Q: What does r2SCAN give for Ta2P5 [Pnma]?
A: The average volume of tantalum atoms by Bader partitioning is 12.7 Å^3 and the average volume of phosphorus atoms by Bader partitioning is 17.2 Å^3.

Task: estimate the r2SCAN result for monoclinic RbH2PO4 [P21/m].
Answer: average volume of rubidium atoms by Bader partitioning 26.6 Å^3, average volume of hydrogen atoms by Bader partitioning 1.2 Å^3, average volume of phosphorus atoms by Bader partitioning 2.9 Å^3 and average volume of oxygen atoms by Bader partitioning 18.1 Å^3

Task: estimate the r2SCAN result for Ti4Ni3Rh2 [C2/m].
Answer: average volume of titanium atoms by Bader partitioning 9.8 Å^3, average volume of nickel atoms by Bader partitioning 14.6 Å^3 and average volume of rhodium atoms by Bader partitioning 19.6 Å^3

Q: What does r2SCAN+rVV10 give for RbTlTe5 [Cm]?
A: The average volume of rubidium atoms by Bader partitioning is 27.8 Å^3, the average volume of thallium atoms by Bader partitioning is 33.8 Å^3 and the average volume of tellurium atoms by Bader partitioning is 39.2 Å^3.

Task: estimate the r2SCAN+rVV10 result for ordered CsBr0.4Cl0.6 [C2/m].
Answer: average volume of cesium atoms by Bader partitioning 40.1 Å^3, average volume of bromine atoms by Bader partitioning 48.6 Å^3 and average volume of chlorine atoms by Bader partitioning 39.2 Å^3

Task: estimate the r2SCAN+rVV10 result for Cs2IrBr2F4 [I4/mmm].
Answer: average volume of cesium atoms by Bader partitioning 35.3 Å^3, average volume of iridium atoms by Bader partitioning 13.1 Å^3, average volume of bromine atoms by Bader partitioning 33.5 Å^3 and average volume of fluorine atoms by Bader partitioning 15.5 Å^3

Q: What does r2SCAN+U+rVV10 give for CsVI3 [P63/mmc]?
A: The average volume of cesium atoms by Bader partitioning is 40.2 Å^3, the average volume of vanadium atoms by Bader partitioning is 13.0 Å^3 and the average volume of iodine atoms by Bader partitioning is 46.5 Å^3.

Task: estimate the r2SCAN result for BaCaPd10 [Pmmm].
Answer: average volume of barium atoms by Bader partitioning 23.3 Å^3, average volume of calcium atoms by Bader partitioning 13.8 Å^3 and average volume of palladium atoms by Bader partitioning 18.6 Å^3

Q: What does r2SCAN+U give for O3-LiFeO2?
A: The average volume of lithium atoms by Bader partitioning is 3.0 Å^3, the average volume of iron atoms by Bader partitioning is 7.4 Å^3 and the average volume of oxygen atoms by Bader partitioning is 13.1 Å^3.

Task: estimate the r2SCAN+rVV10 result for C5H7N3OS2 [P-1].
Answer: average volume of carbon atoms by Bader partitioning 8.2 Å^3, average volume of hydrogen atoms by Bader partitioning 5.4 Å^3, average volume of oxygen atoms by Bader partitioning 16.2 Å^3, average volume of nitrogen atoms by Bader partitioning 13.6 Å^3 and average volume of sulfur atoms by Bader partitioning 23.8 Å^3

Task: estimate the r2SCAN result for La2AuSn2 [C2/m].
Answer: average volume of lanthanum atoms by Bader partitioning 25.3 Å^3, average volume of gold atoms by Bader partitioning 28.2 Å^3 and average volume of tin atoms by Bader partitioning 31.2 Å^3

Task: estimate the r2SCAN result for HfTiCo2Bi2 [Pm].
Answer: average volume of hafnium atoms by Bader partitioning 15.1 Å^3, average volume of titanium atoms by Bader partitioning 11.8 Å^3, average volume of cobalt atoms by Bader partitioning 16.2 Å^3 and average volume of bismuth atoms by Bader partitioning 26.4 Å^3

Task: estimate the r2SCAN result for SrLaZn [I4mm].
Answer: average volume of strontium atoms by Bader partitioning 26.2 Å^3, average volume of lanthanum atoms by Bader partitioning 40.7 Å^3 and average volume of zinc atoms by Bader partitioning 35.9 Å^3

Q: What does r2SCAN give for LaNiRhIn [Pmma]?
A: The average volume of lanthanum atoms by Bader partitioning is 22.1 Å^3, the average volume of nickel atoms by Bader partitioning is 14.0 Å^3, the average volume of rhodium atoms by Bader partitioning is 18.8 Å^3 and the average volume of indium atoms by Bader partitioning is 26.4 Å^3.

Q: What does r2SCAN give for RbLiSi2O5 [P2_1]?
A: The average volume of rubidium atoms by Bader partitioning is 25.7 Å^3, the average volume of lithium atoms by Bader partitioning is 3.0 Å^3, the average volume of silicon atoms by Bader partitioning is 2.8 Å^3 and the average volume of oxygen atoms by Bader partitioning is 17.5 Å^3.

Task: estimate the r2SCAN+U result for Ca5CuO6 [C2/m].
Answer: average volume of calcium atoms by Bader partitioning 11.4 Å^3, average volume of copper atoms by Bader partitioning 11.1 Å^3 and average volume of oxygen atoms by Bader partitioning 14.8 Å^3